{"compound": "an extra Sn atom in amorphous SiOCN with 11% H", "system": "Fermi level at mid-gap", "method": "DFT (r2SCAN)", "remark": "not checked against measurements; the glass is a bond-switching model; no lower charge was tried", "stable charge state q [e]": 0.00}
{"compound": "additional cadmium atom in the amorphous Si3N4 matrix", "system": "midgap Fermi level", "method": "DD-PBE0 on r2SCAN geometries", "remark": "not checked against measurements; a learned potential made the glass; no lower charge was tried; the guest binds to a flaw of the glass in some cells", "stable charge state q [e]": 0.00}
{"compound": "additional gallium atom in the amorphous Ga2O3 matrix", "system": "midgap Fermi level", "method": "r2SCAN+rVV10 on r2SCAN geometries", "remark": "not checked against measurements; a learned potential made the glass", "stable charge state q [e]": 3}
{"compound": "GaSb", "space_group": "F-43m, no. 216", "system": "substitutional Mg on the Ga site at the Sb-core 90° Shockley partial, Burgers vector 1/6⟨112⟩, line along ⟨110⟩, glide plane (111), core structure: glide set, with the double-period reconstruction, one defect per 17.3 Å of line", "method": "HSE06 on r2SCAN geometries", "remark": "not checked against measurements; an electronic state is unsure", "thermodynamically stable defect charge state at the core, midgap Fermi level [e]": -1, "stable q (bulk site, EF − EV = Eg/2) [e]": -1}
{"compound": "SiC", "space_group": "F-43m, no. 216", "system": "lithium interstitial at the C-core 30-degree Shockley partial, Burgers vector 1/6⟨112⟩, line along ⟨110⟩, glide plane (111), core structure: glide set, with its core atoms paired along the line, one defect per 12.3 Å of line", "method": "HSE06 on r2SCAN geometries", "remark": "not checked against measurements", "thermodynamically stable defect charge state at the core, midgap Fermi level [e]": 1, "stable q (bulk site, EF − EV = Eg/2) [e]": 1, "ε(+1/-1) − E_VBM,bulk at the core [eV]": 1.60}
{"compound": "an extra Zr atom in hydrogenated amorphous silicon carbonitride (SiCN:H) with 39% H", "system": "Fermi level at mid-gap", "method": "HSE06 on r2SCAN geometries", "remark": "not checked against measurements; the glass is a bond-switching model; no lower charge was tried", "stable charge state q [e]": 0.00}
{"compound": "additional cobalt atom in the amorphous Na2Si2O5 matrix", "system": "midgap Fermi level", "method": "PBEsol on r2SCAN geometries", "remark": "not checked against measurements; a learned potential made the glass", "stable charge state q [e]": 2}
{"compound": "additional lanthanum atom in the amorphous SnO2 matrix", "system": "midgap Fermi level", "method": "r2SCAN+rVV10 on r2SCAN geometries", "remark": "not checked against measurements; a learned potential made the glass", "stable charge state q [e]": 3}
{"compound": "additional cobalt atom in the amorphous Nb2O5 matrix", "system": "midgap Fermi level", "method": "PBEsol on r2SCAN geometries", "remark": "not checked against measurements; a learned potential made the glass; this method may prefer other sites", "stable charge state q [e]": 3}
{"compound": "additional W atom in phosphosilicate glass (PSG) containing one P atom for every eight Si atoms", "system": "midgap Fermi level", "method": "HSE06 on r2SCAN geometries", "remark": "not checked against measurements; the glass is a bond-switching model; no lower charge was tried", "stable charge state q [e]": 0.00}
{"compound": "interstitial Tl atom in fluorinated silicate glass (SiOF) containing 7% F", "system": "midgap Fermi level", "method": "HSE06 on r2SCAN geometries", "remark": "not checked against measurements; the glass is a bond-switching model", "stable charge state q [e]": 1}
{"compound": "an extra Mn atom in amorphous Si3N4", "system": "Fermi level at mid-gap", "method": "DFT (r2SCAN)", "remark": "not checked against measurements; a learned potential made the glass; no lower charge was tried; the guest binds to a flaw of the glass in some cells", "stable charge state q [e]": 0.00}
{"compound": "an extra Ir atom in amorphous SiOCN with 11% H", "system": "Fermi level at mid-gap", "method": "DD-PBE0 on r2SCAN geometries", "remark": "not checked against measurements; the glass is a bond-switching model", "stable charge state q [e]": 0.00}
{"compound": "additional molybdenum atom in the amorphous Ga2O3 matrix", "system": "midgap Fermi level", "method": "HSE06 on r2SCAN geometries", "remark": "not checked against measurements; a learned potential made the glass; a higher charge may be more stable; charge or spin leaves the guest in some cells; an electronic state is unsure; this method may prefer other sites", "stable charge state q [e]": 5}
{"compound": "sp²-bonded amorphous BN with a single Ir interstitial", "system": "midgap Fermi level", "method": "DD-PBE0 on r2SCAN geometries", "remark": "not checked against measurements; the glass is a bond-switching model; no lower charge was tried; the guest binds to a flaw of the glass in some cells", "stable charge state q [e]": 0.00}